Computed values

[r2SCAN meta-GGA] trigonal Na2ThP2 (P-3m1): net magnetization = 0.00 μB/atom
[r2SCAN+rVV10] trigonal Li2ThBr6 (P-31m): net magnetization = 0.00 μB/atom
[r2SCAN meta-GGA] orthorhombic Sm3BiO7 (Cmcm) (remark: 4f moments left out): net magnetization = 0.00 μB/atom
[GGA-PBEsol] MnP-type PdGe: net magnetization = 0.00 μB/atom
[r2SCAN meta-GGA] monoclinic PbTeO3 (P2_1/c): net magnetization = 0.00 μB/atom
[r2SCAN+rVV10] orthorhombic LuSCl (Pmmn): net magnetization = 0.00 μB/atom
[GGA-PBEsol] Pt4AgCdP (P4/mmm): net magnetization = 0.00 μB/atom
[r2SCAN meta-GGA] Th3Ge2 (P4/mbm): net magnetization = 0.00 μB/atom
[HSE06 hybrid DFT] orthorhombic ordered CdSe0.5S0.5 (Pmc2_1): net magnetization = 0.00 μB/atom
[GGA-PBEsol] hexagonal Ra2CuSbF2 (P6_3/mmc): net magnetization = 0.00 μB/atom
[r2SCAN meta-GGA] orthorhombic TlAgSe (Pnma): net magnetization = 0.00 μB/atom
[r2SCAN meta-GGA] Sr2PdTl (Amm2): net magnetization = 0.00 μB/atom
[GGA-PBEsol] hexagonal Ba2Mo3As3 (P-6m2): net magnetization = 0.00 μB/atom
[r2SCAN+rVV10] trigonal PbBiAlTe4 (P-3m1): net magnetization = 0.00 μB/atom
[r2SCAN+rVV10] tetragonal RbSH (P4/nmm): net magnetization = 0.00 μB/atom
[r2SCAN meta-GGA] ZnTeO3 (P21/c): net magnetization = 0.00 μB/atom
[r2SCAN+rVV10] Ag3AuS2 (C2/m): net magnetization = 0.00 μB/atom
[r2SCAN meta-GGA] tetragonal K2Ba2OTe2 (I4/mmm): net magnetization = 0.00 μB/atom
[r2SCAN+rVV10] Pb4SnSe5 (I4/m): net magnetization = 0.00 μB/atom
[r2SCAN meta-GGA] LaPt4Ge12 (Im-3): net magnetization = 0.00 μB/atom
[r2SCAN+rVV10] cubic ordered CsHg0.5Cd0.5Cl3 (Fm-3m): net magnetization = 0.00 μB/atom
[vdW-DF-cx] PbTa2S4 (R-3m): net magnetization = 0.00 μB/atom
[HSE06 hybrid DFT] antifluorite K2O: net magnetization = 0.00 μB/atom
[r2SCAN+rVV10] cubic SrTe3 (Pm-3n) (remark: the magnetic order is undecided): net magnetization = 0.00 μB/atom